Calculated properties

Formula	Space group	System	Functional	Remark	ΔEf [eV]
B12AsP	No. 160	neutral B vacancy defect (site 3 of 4), 56-atom supercell, referenced to the pure elements	MACE-MPA-0 (machine-learned potential)	-	2.53
Nb2S3Se	No. 156	neutral Nb vacancy defect (next to 3 S and 3 Se), 24-atom supercell, referenced to the pure elements	PBE+D3(BJ)	-	4.51
Cd4Zn4STe7	No. 1	neutral Cd vacancy defect (site 3 of 4), 32-atom supercell, referenced to the pure elements	PET-OMAD-S (machine-learned potential)	-	2.00
AlGa5Se3S3	-	neutral Se-on-Ga antisite (next to 1 Al, 2 S and 1 Se) in a sheet, 36-atom cell, from the pure elements	DFT (LDA)	doubtful: it includes the strain energy of another functional's geometry	2.10
potassium platinum hydride (K2PtH6)	No. 225	neutral K vacancy defect, 36-atom supercell, referenced to the pure elements	MS2	doubtful: it includes the strain energy of another functional's geometry	5.10
FeB-type HfSi	No. 62	neutral native Hf interstitial, Hf-rich case, periodic cell with 32 atoms	DFT-r2SCAN	doubtful	7.23
indium aluminum phosphide (InAl2P3)	No. 25	neutral P vacancy defect (site 3 of 4), 24-atom supercell, referenced to the pure elements	SevenNet-l3i5 (machine-learned potential)	-	3.32
SiGe5N8	No. 6	neutral N vacancy defect (site 1 of 8), 28-atom supercell, referenced to the pure elements	DFT-PBE	doubtful	3.27
SrCu2Sb2	P4/nmm	neutral Cu vacancy (5-fold site), 30-atom cell, from the pure elements	DFT-r2SCAN	-	0.25
W3MoSi8	P2/m	neutral W vacancy (site 1 of 2), 24-atom cell, from the pure elements	PET-OMat-S (machine-learned potential)	-	3.58
niobium vanadium sulfide (Nb4VS8)	No. 194	neutral native S interstitial, 26-atom supercell, referenced to the pure elements	SevenNet-l3i5 (machine-learned potential)	-	2.28
cubic TlI	-	neutral I vacancy defect, I-rich case, periodic cell with 32 atoms	PET-OMat-S (machine-learned potential)	-	1.44
Mg4P2Se	No. 123	neutral P vacancy defect, 28-atom supercell, referenced to the pure elements	PBE+D3(BJ)	doubtful: it includes the strain energy of another functional's geometry	0.56
gallium aluminum oxide (GaAlO3)	No. 161	neutral Al antisite on the Ga site, 40-atom supercell, referenced to the pure elements	DFT-PBEsol	-	-2.91
MgPb3Se4	R-3m	neutral Pb vacancy (site 2 of 2), 32-atom cell, from the pure elements	rSCAN	doubtful: it includes the strain energy of another functional's geometry	2.37
magnesium zinc oxide (MgZnO2)	No. 156	neutral Li interstitial defect, 32-atom supercell, referenced to the pure elements	PET-MAD-S 1.6 (machine-learned potential)	-	0.14
skippenite (Bi2Se2Te)	No. 166	neutral Se vacancy defect, 35-atom supercell, referenced to the pure elements	r2SCAN+D3(BJ)	-	1.91
CaHfO2F2	No. 160	neutral Hf vacancy defect, 24-atom supercell, referenced to the pure elements	PET-OMat-S+D3(BJ) (machine-learned potential)	-	15.55
tantalum niobium carbide (TaNb2C3)	No. 10	neutral Nb vacancy defect (site 3 of 3), 24-atom supercell, referenced to the pure elements	DFT-r2SCAN	-	4.56
BN	P-6m2	neutral N vacancy (site 2 of 2), 36-atom cell, N-rich	DFT (LDA)	doubtful: it includes the strain energy of another functional's geometry	8.72
Zn6S4SeTe	P3m1	neutral S vacancy (site 2 of 4), 36-atom cell, from the pure elements	PET-OMAD-S (machine-learned potential)	-	3.70
cubic Laves phase SrPd2	-	neutral Sr vacancy defect, Pd-rich case, periodic cell with 24 atoms	DFT-PBE	-	-0.23
GaAlAsSb	No. 156	neutral As antisite on the Sb site, 36-atom supercell, referenced to the pure elements	DFT-PBEsol	-	-0.47
TaNbCN	No. 160	neutral N vacancy defect, 28-atom supercell, referenced to the pure elements	DFT-PBEsol	-	1.56